Simulation summary

amorphous SiO2 with an areal fluorine density of 4.1 atoms/nm², etch step (*O)2SiF2 + HF(g) + HF(g) → (*O)SiF3 + *OH + HF(g) (HF breaking the Si-O back bond, with a second HF as the proton's relay; once the site has reacted with 1 HF), 1.45 nm² slab cell, reaction at the Si with starting bonds of 1.56 and 1.57 Å to F and 1.60 and 1.60 Å to O, of which the 1.60 Å one is cleaved by HSE06-D3(BJ)//r²SCAN+rVV10 with a CCSD(T) cluster correction (remark: not checked against measurements; one patch of a glass that a learned potential made; one site of one small amorphous model; the surface is metastable, as it has a lower form) => total adsorption energy of the two co-adsorbed reactants (negative for exothermic adsorption) -0.69 eV, E(separated products) − E(separated reactants) -0.60 eV, final-state energy relative to the separated reactants (products still adsorbed) -0.94 eV, desorption energy of the gas-phase product 0.34 eV
slab of Ge(111) whose top-layer atoms are each capped with one H, etch step (*Ge)GeF3 + HF(g) + NH3(g) → *GeH + GeF4(g) + NH3(g) (HF breaking the last Ge-Ge back bond, with NH3 as the proton's relay; once the site has reacted with 2 HF), simulation cell of 1.25 nm² by r²SCAN+rVV10 (remark: not checked against measurements) => total adsorption energy of the two co-adsorbed reactants (negative for exothermic adsorption) -1.13 eV